TaNbInC in P-6m2, (11-20) surface, 4.7 Å film; r2SCAN meta-GGA; surface energy 2.26 J m⁻²
Ge1 Sc2(001) in P4/nmm, tetragonal, slab thickness = 22.3 Å; vdW-DF3-opt2 (remark: doubtful: it includes the strain energy of another functional's geometry); surface energy 1.10 J m⁻²
Ru6 Si5 Ti1(010) in Cmmm, orthorhombic, slab thickness = 6.2 Å; r2SCAN meta-GGA; surface energy 1.82 J m⁻²
Co1 Sc5(100) in C2/m, monoclinic, slab thickness = 15.2 Å; DFT (PBEsol); surface energy 1.17 J m⁻²
Fe2Pt3 in Fdd2, (100) surface, 9.2 Å film; r2SCAN+rVV10 (remark: doubtful: it includes the strain energy of another functional's geometry); surface energy 1.88 J m⁻²
Ga1 P1 Sb1 Sr2(100) in P2<sub>1</sub>/m, monoclinic, slab thickness = 7.0 Å; r2SCAN meta-GGA; surface energy 0.35 J m⁻²
In1 Nb3(110) in P4/mmm, tetragonal, slab thickness = 7.2 Å; DFT-LDA (remark: doubtful: it includes the strain energy of another functional's geometry); surface energy 2.18 J m⁻²
NiAuIn2 in P-3m1, (11-20) surface, 8.3 Å film; AM05 (remark: doubtful: it includes the strain energy of another functional's geometry); surface energy 1.05 J m⁻²